Computed values

According to ωB97M-V/SMD//B3LYP-D4, the aqueous oxidation of the Si-Si bond of Si(OH)3-SiH2BH3⁻ (a cluster model of boron-doped silicon) by HO2⁻ (3 more waters included explicitly, 1 mol dm⁻³ etchant, oxidation proceeds stepwise) (remark: this method missed its lab check; the change with temperature is unreliable; continuum solvation is poor at so high a charge) has an activation free energy at 80 °C (largest rise from the reactants or any earlier minimum) of 63.8 kJ mol⁻¹ and a log10 of the Eyring rate constant per bond (s⁻¹) at 80 °C and 1 M etchant of 3.4.

According to HSE, the N(O)–Li(Mg) pair in rock-salt MgO (charge +1, spin 1/2, about C1 symmetry, nucleus: N with 1 O at 1.44 Å, 1 Li at 1.90 Å and 3 Mg at 2.01 to 2.32 Å, part of the defect and with the most spin) (remark: this charge is never the stable one) has a smallest-magnitude principal value of the ¹⁴N hyperfine tensor of -12.8 MHz, a nitrogen-14 hyperfine interaction tensor eigenvalue with the middle absolute value of -14.1 MHz, a largest-magnitude principal component of the nitrogen-14 hyperfine interaction of 98.6 MHz and a core-polarization contribution to the ¹⁴N isotropic hyperfine coupling constant of -36.5 MHz.

At the HSE06-D3(BJ)//r²SCAN+rVV10 level, the reaction O-H* + (O)2Ta(NtBu)(NEt2)* → (O)3Ta(NtBu)* + HNEt2 (later ligand exchange; following O-H* + Ta(NtBu)(NEt2)3 → O-Ta(NtBu)(NEt2)2* + HNEt2 and then O-H* + O-Ta(NtBu)(NEt2)2* → (O)2Ta(NtBu)(NEt2)* + HNEt2; the grafted Ta is bonded to two O and one OH of the surface) on hydroxylated α-Al2O3(0001), with 15.3 bridging OH per nm² (1.37 nm² cell) shows a post-reaction slab LUMO (vs. vacuum, any volatile product removed) of -1.09 eV.

According to DD-PBE0 on HSE06 geometries, the point defect Mn(Si) in zinc-blende SiGe (No. 216) (an ordered alloy, charge 0, spin 3/2, about C3v symmetry, nucleus: Ge with 3 Si at 2.38 Å and 1 Mn at 2.45 Å, 2.45 Å from the atom with the most spin) (remark: may be spin-contaminated; sensitive to the k-mesh; rough, as it's sensitive to the k-mesh; the isotropic part lacks core polarization) has an isotropic ⁷³Ge hyperfine constant of 3.88 MHz and an anisotropic ⁷³Ge hyperfine coupling constant b (A∥ = a + 2b) of -0.38 MHz.

At the r²SCAN level, B bound to the W vacancy in WN (No. 221) (B in 3-fold N coordination) shows a shortest B-N interatomic distance of 1.44 Å, a distance from B to the nearest occupied ideal N lattice site of 1.63 Å and a distance from B to the nearest W vacancy of 2.1 Å.

At the r²SCAN+rVV10 level, a top Sn atom (originally bonded to 6 F) carrying 2 THF on SnF4 (001) (surface unit cell of 1.65 nm²) (remark: a state may be metastable) shows a Sn Bader charge of 2.81 e, a net Bader charge of all ligands of 0.31 e, an outward displacement of the Sn atom of 0.55 Å, a shortest tin–surface bond length of 2.07 Å and a number of surface atoms still bonded to the Sn atom of 5.

At the DD-PBE0 on r²SCAN geometries level, an extra Mg atom in amorphous SiOCN with 11% H (charge +1, Fermi level at mid-gap, mean over cells' lowest sites) (remark: not checked against measurements; the glass is a bond-switching model; charge or spin leaves the guest in some cells; the glass settled further in some cells) shows a solution energy relative to a free Mg atom of -1.40 eV.

According to binary-encounter-Bethe (BEB) theory on G0W0 levels//ωB97X-D3(BJ), gaseous tfac (name: the neutral radical of the trifluoroacetylacetonato ligand) (remark: not checked against measurements) has a peak position of the electron-impact ionization cross section of 98 eV.

At the transition-state theory on RPBE with PBEsol's prefactor level, a single iridium adatom at the B-type step edge, with its triangular microfacet, on palladium (111) (remark: the same calculation in r2SCAN+rVV10 missed its lab check on barriers; the adatom is metastable, as it's lower once it enters or rearranges the surface; the slab's magnetism may be an artefact; the prefactor is assumed, and may be tenfold off; only a scale, as the barrier is under 3 kT) shows a frequency per pathway of exchange descent at the step edge at 25 °C of 7.2e+11 s⁻¹, a frequency per pathway of exchange descent at the step edge at 100 °C of 9e+11 s⁻¹, a frequency per pathway of exchange descent at the step edge at 250 °C of 1.1e+12 s⁻¹ and a frequency per pathway of exchange descent at the step edge at 400 °C of 1.3e+12 s⁻¹.

At the HSE level, substitutional B on a threefold-coordinated Ge site with three Ge neighbors near the Al2O3/Ge(001) interface (0.5 Å inside the Ge from interface 2, where its bottom (001) surface meets Al2O3) (remark: one site in one model; not checked against measurements) shows a passivation reaction energy (negative if exothermic) exchanging atoms with α-rhombohedral B and Ge (Fermi level at mid-gap of Ge) of 1.19 eV.

At the HSE06 ΔSCF on r²SCAN+rVV10 geometries level, an Al atom (in C2H6AlO; bonded to O and C, and to 2 O of the surface) of the adsorbed product of the step O-AlMe2* + N2O → O-AlMe(OMe)* + N2 (earlier: AlMe3 monomer binds at O-H and loses Me as CH4) on (101) surface of α-cristobalite SiO2 with a single-silanol density of 4.9 nm⁻² (coverage 0.61 × 10¹⁴ cm⁻²) (remark: its lab check passed, but had no case like this; its calibration, in a metal, may not carry over; the product may have lower forms) shows an Al 2p3/2 BE (vs. E_vac of the adsorbate-free surface, one-point calibration to experiment) of 79.53 eV.

At the r²SCAN + transition-state theory with a kT/h prefactor level, O-vacancy defect near the interface of an amorphous Al2O3 film on amorphous SiO2 (6.1 Å into the amorphous SiO2 from interface 1, total charge 0, reaction: among the atoms of Si-Si + a free H atom, a step that forms Si-H) (remark: one path at one site in one model; a more direct path may be much lower; may include a change elsewhere in the stack; not checked against measurements) shows a log10 kr (s⁻¹, ZPE-corrected, T = 125 °C) of -28.1 and a log10 kr (s⁻¹, ZPE-corrected, T = 400 °C) of -11.1.

At the r²SCAN level, In on Al's site near the interface of Al2O3 on As-terminated In0.5Ga0.5As(001) (d = 0.4 Å from interface 1 (upper As-terminated In0.5Ga0.5As(001)/a-Al2O3 interface) into amorphous Al2O3, coordinated by 4 O) (remark: one site in one model; shallow levels aren't counted; includes a wider rearrangement of the stack) shows a stable charge state at the VBM of In0.5Ga0.5As of 0.00 e and a most stable defect charge when the Fermi energy is at the bottom of the In0.5Ga0.5As conduction band of -2 e.

According to r²SCAN, a Zn atom (bonded to 4 O; 3.82 Å from the defect) at an O vacancy holding one H (charge +1; as H on metal; the missing O was bonded to 3 Ga and 1 Zn; nearest metals Ga at 1.8 Å, Ga at 2.0 Å, Ga at 2.4 Å, Zn at 2.6 Å and Ga at 3.6 Å) in amorphous In-Ga-Zn oxide (In:Ga:Zn = 1:4:1) (remark: not checked against measurements; a learned potential made the glass; without the cell's charged background, about 0.2 eV higher per unit of positive charge; with the core hole its sign may differ) has an initial-state ΔBE(Zn 1s) vs. the Zn mean in the defect-free film of 0.22 eV and an initial-state Zn 1s core-level binding energy shift relative to the same atom in the defect-free structure of -0.03 eV.

According to DD-r²SCAN, the point defect W(Ti) in tetragonal SrTiO3 (M_tot = 0 μ_B at q = +2, M_tot = 1 μ_B at q = +1) (remark: depends on the cell's size; may include a distortion of the host itself; such values missed their lab check) has a Franck–Condon shift dFC in charge state +2, from the geometry of charge state +1 of 0.87 eV, a dimensionless Huang–Rhys coupling constant S for the defect relaxing in charge state +2 from its charge +1 geometry of 22, a 1D effective phonon energy ħΩ, charge +2, +2/+1 CCD of 30 meV, a 1D effective phonon energy ħΩ, charge +1, +2/+1 CCD of 27 meV and an emission bandwidth at 0 K for hole capture by a center of charge +1 of 0.52 eV.

According to ωB97M-V without VV10//ωB97X-D3(BJ), gaseous Ru(NH2)(hfac)(CO)2 (name: amidodicarbonyl(hexafluoroacetylacetonato)ruthenium) has a permanent electric dipole moment of 1.65 D.